Task: estimate the AMSET without the carriers' screening of phonons (r2SCAN's bands fitted to HSE06's, with spin-orbit coupling) result for CuGaTeS (Cc).
Answer: fraction of hole scattering due to polar phonons in the pure crystal at 600 K 94 %, thermoelectric power factor (PF) anisotropy ratio, best/worst axis, with hole doping optimized for the best axis (AMSET, T = 600 K) 1.4, maximum p-type power factor along the best axis at 600 K from AMSET 24.4 μW/(cm K²), AMSET electrical conductivity at 600 K for a hole concentration of 10¹⁹ cm⁻³ 50 S/cm and hole mobility at p = 10¹⁹ cm⁻³ and 600 K (AMSET) 31 cm²/(V s)

Q: What does HSE give for NaInSi2O6 (C2/c)?
A: The κph at 300 K along the most thermally conductive direction, from the BTE at the HSE06 level is 6.03 W m⁻¹ K⁻¹.

Q: What does r2SCAN+rVV10 give for SiSeS (P21/c)?
A: The maximum over directions of the lattice thermal conductivity (LTC) at 300 K using r²SCAN with a dispersion correction is 6.0 W m⁻¹ K⁻¹.

Task: estimate the r2SCAN+rVV10 result for Rb2SiP2 (Ibam).
Answer: κ_lat along the a axis at 300 K from the phonon Boltzmann equation in r2SCAN 1.31 W m⁻¹ K⁻¹, κph(300 K) parallel to b from the Peierls–Boltzmann equation at the r²SCAN level 0.96 W m⁻¹ K⁻¹, c-axis κ_lat at 300 K from first-principles Boltzmann transport (r²SCAN) 4.88 W m⁻¹ K⁻¹, cutoff MFP giving half of the total lattice thermal conductivity at 300 K by the BTE with the r2SCAN meta-GGA 12.2 nm, isotopically pure average lattice thermal conductivity at 300 K (r2SCAN, BTE) 2.40 W m⁻¹ K⁻¹ and four-phonon (4ph) share of scattering among the phonons responsible for heat transport at 300 K from the Peierls–Boltzmann equation in r2SCAN 9.3 %

Q: What does r²SCAN give for CdZn4Se4S (I-4) (temperature: 300)?
A: The c-axis κ_lat at 300 K from first-principles Boltzmann transport (r²SCAN) is 7.53 W m⁻¹ K⁻¹.

Q: What does r²SCAN give for a (001)-oriented RbAu3In4 surface (P4/mmm)?
A: The WF is 1.86 eV.

Q: What does r2SCAN+DMFT at 600 K with no U on the anions, paramagnetic, from the conductivity under 0.5 eV give for HfTi2N3 (Immm)?
A: The DMFT plasma energy from the partial conductivity sum rule with a cutoff of 0.5 eV is 6.72 eV.

Experiment gives Mg2SiO4 (forsterite, Pnma) a thermal conductivity of 5.12 W/(m K) and a thermal conductivity of 5.1 W/(m K) (average value).
Task: estimate the r²SCAN result for dimagnesium silicate (Fd-3m).
Answer: κ_lat along the a axis at 300 K from the phonon Boltzmann equation in r2SCAN 33.17 W m⁻¹ K⁻¹, κph(300 K) parallel to b from the Peierls–Boltzmann equation at the r²SCAN level 33.17 W m⁻¹ K⁻¹, c-axis κ_lat at 300 K from first-principles Boltzmann transport (r²SCAN) 33.17 W m⁻¹ K⁻¹, cutoff MFP giving half of the total lattice thermal conductivity at 300 K by the BTE with the r2SCAN meta-GGA 60.9 nm, isotopically pure average lattice thermal conductivity at 300 K (r2SCAN, BTE) 34.43 W m⁻¹ K⁻¹ and four-phonon (4ph) share of scattering among the phonons responsible for heat transport at 300 K from the Peierls–Boltzmann equation in r2SCAN 3.5 %

Q: What does AMSET without the carriers' screening of phonons (r2SCAN's bands fitted to HSE06's, with spin-orbit coupling) give for rock-salt scandium(III) nitride (Fm-3m)?
A: The hole mobility at 600 K (AMSET) is 47 cm²/(V s), the AMSET power factor S²σ at optimal hole doping at 600 K is 15.6 μW/(cm K²), the Seebeck coefficient calculated with AMSET at 600 K and a hole concentration of 10¹⁹ cm⁻³ is 327 uV/K, the dimensionless figure of merit at 600 K, optimized over hole concentration, for an assumed phonon thermal conductivity is 0.58, the hole drift mobility along the second-best axis at T = 600 K from AMSET is 47 cm²/(V s) and the inverse hole lifetime due to polar phonons in the impurity-free crystal at 600 K is 79.2 per ps.

Q: What does r2SCAN+rVV10 give for CsPt2Bi2 (C2/m)?
A: The net magnetic moment μ is 0.00 μB per atom.

Q: What does r²SCAN give for NaInSe2 (R-3m)?
A: The calculated Kane energy at the minimum direct band gap is 0.00 eV.

Q: What does perturbation theory (r2SCAN) give for CuMg2InSe4 (I-42m) (temperature: 600, bands: hse06, carriers: electrons, doping: 19)?
A: The ε∞ (AMSET input) is 6.4.

Q: What does r²SCAN give for LaZr4S8 (R-3m)?
A: The formation energy per atom is -1.98 eV atom⁻¹.

Task: estimate the r2SCAN's bands fitted to HSE06's (with spin-orbit coupling) result for Ga4GeSb2Se (I-42m).
Answer: input bandgap (HSE06+SOC) 0.51 eV

Task: estimate the HSE result for Mg3ZnO4 (Cm).
Answer: formation energy per atom -2.42 eV atom⁻¹

Task: estimate the r2SCAN+rVV10 result for CuMnInSe3 (P-4).
Answer: volume per atom 24.3 Å3/atom